* Ba7Ru8O32 in P1: r2SCAN+U enthalpy of formation -1.55 eV atom⁻¹
* VUTlO$_{6}$ in P2$_{1}$/c: r2SCAN enthalpy of formation -2.67 eV atom⁻¹
* In$_{2}$TlMg$_{3}$Ca$_{3}$Si$_{3}$SbAs$_{2}$ in P31m: r2SCAN enthalpy of formation -0.57 eV atom⁻¹
* MnMo$_{2}$C$_{2}$ in Cmcm: r2SCAN enthalpy of formation 0.00 eV atom⁻¹
* Os$_{2}$Hf$_{3}$Sb$_{2}$ in I4/mmm: r2SCAN enthalpy of formation -0.52 eV atom⁻¹
* PdDySb in P6$_{3}$mc: r2SCAN enthalpy of formation -1.20 eV atom⁻¹
* Er2RhSi2B in No. 70: r2SCAN+rVV10 enthalpy of formation -0.83 eV atom⁻¹
* ordered InAs$_{0.25}$P$_{0.75}$ in P$\bar{4}$3m: r2SCAN+rVV10 enthalpy of formation -0.35 eV atom⁻¹